DFT results

- Cu (copper) in #225, Ti randomly substituted for Cu, c = 12.0/100 per lattice site: PBEsol typical d_NN(Ti–Ti) 2.70 Å, typical d_NN(Ti→Cu) 2.55 Å, typical d_NN(Cu–Cu) 2.50 Å
- OH⁻ attack, with N(CH3)4⁺, on the Si-Si bond of SiF-Si in water, at a corner site of a ten-atom Si cluster capped with H that models a Si(111) surface, microsolvated by 3 additional H2O, c(preassociated etchant) = 1 mol/L, associative path: LC-ωPBE-D3(BJ)/SMD//B3LYP-D4 (remark: this method missed its lab check) free energy of the pre-reaction complex with respect to the isolated reactants at 25 °C 24.1 kJ/mol, ΔG_TS1 relative to the sum of the isolated reactants (Si–O bond making, T = 25 °C) 45.8 kJ/mol, ΔG(separated reactants → intermediate adduct) at 25 °C -14.9 kJ/mol, ΔG(TS2) vs. separated reactants (Si-Si breaks, H transfer, 25 °C) 23.2 kJ/mol, G(product complex) − G(separated reactants) at 25 °C -81.0 kJ/mol
- H-terminated Si(111) (one H per surface Si) after addition of 2.6 HF per nm², recoil ejection of F from the surface, fluorine at the very top of the slab, attached through 1 F–Si bond, recoiling perpendicularly outward, 0 K, 1.15 nm² cell: r2SCAN molecular dynamics (remark: this method missed its lab check on differences between elements' cohesive energies; may be off, as the trajectory didn't conserve energy well; from the kinematics of one elastic head-on hit from behind, so not a sputtering threshold) minimum He ion energy needed to transfer the threshold recoil energy 8.34 eV, minimum Ne ion energy needed to transfer the threshold recoil energy 4.80 eV, minimum Ar ion energy needed to transfer the threshold recoil energy 5.49 eV, minimum Kr ion energy needed to transfer the threshold recoil energy 7.96 eV, minimum Xe ion energy needed to transfer the threshold recoil energy 10.9 eV, electron beam energy at the knock-on threshold 39.9 keV
- Ga on Zr's site in amorphous ZrB2, mean over sites: r²SCAN (remark: a learned potential made the glass) q_Bader(Ga) 0.26 e, V_B(Ga) 14.9 Å3, magnetic moment on Ga 0 Bohr magnetons, d_NN of Ga 2.26 Å
- zinc-blende indium monophosphide in #216, Cr_In center, neutral defect with 3 unpaired electrons: HSE06 (remark: its small supercell probably lowers the symmetry; rough, as its electronic state depends on the k-points; rough, as an atom is too loosely held to be harmonic) minimum principal value of the onsite force-constant tensor Φ_ii of the chromium atom 8.8 eV/Å², intermediate principal value of the onsite force-constant tensor Φ_ii of the chromium atom 9.1 eV/Å², on-site IFC of Cr (stiffest axis) 9.8 eV/Å²
- Si3H8(ads) → SiH3SiH2(ads) + SiH3(ads) on NbSi2(10-12) (Si termination, I precoverage 5.2 nm⁻²), slab area 1.53 × 10⁻¹⁴ cm² per cell: r2SCAN+rVV10//rev-vdW-DF2 (remark: the same calculation in rev-vdW-DF2 missed its lab check on clean surfaces' barriers; the layer rearranges into a higher form than its reference, and a lower one may exist; an adsorbed state may be short-lived; DFT didn't follow the whole path) reverse barrier height, E_b,rev, from products at infinite separation on the surface 1.98 eV
- amorphous Al2O3 sandwiched between TiN(001) electrodes with 5.2 additional O atoms/nm², Ti atom (bonded to 5 N at 2.05 to 2.16 Å; 2.2 Å from the defect's centre; 4.3 Å into the electrode from the electrode's other outer plane) at an N vacancy (4.3 Å into the electrode from the electrode's outer plane) in a stack: PBEsol ΔSCF on r2SCAN geometries (remark: atoms' shifts narrowly missed their lab check; one small model of the interface; the stack has a lower, rebuilt form) Ti 2p3/2 CEBE (zero at E_F, scale calibrated to one measured line) 455.20 eV, Ti 2p CLS vs. the average BE in the defect-free electrode interior -0.29 eV, ΔE_init(Ti 2p) relative to the mean binding energy inside the electrode of the defect-free cell -0.33 eV, core-hole relaxation part of the Ti 2p chemical shift with respect to the average line inside the electrode in the pristine structure 0.04 eV
- non-crystalline In-Zn oxide of metal composition In:Zn = 1:1, Zn atom (bonded to 3 O; to 4 O without the defect; 2.25 Å from the defect) at an O vacancy holding one H (charge -1; as H on metal; the missing O was bonded to 1 In and 3 Zn; nearest metals Zn at 2.2 Å, Zn at 2.2 Å, Zn at 2.2 Å, In at 2.3 Å and Zn at 2.7 Å): r²SCAN (remark: not checked against measurements; a learned potential made the glass; it may ionize in a larger cell; metals trap two of the electrons, and in HSE06 such forms are almost never as stable as charge +1; without the cell's charged background, about 0.2 eV higher per unit of positive charge; with the core hole its sign may differ) initial-state chemical shift of the Zn 1s binding energy from its mean in the defect-free film 0.76 eV, initial-state ΔBE(Zn 1s) vs. the same atom without the defect 0.88 eV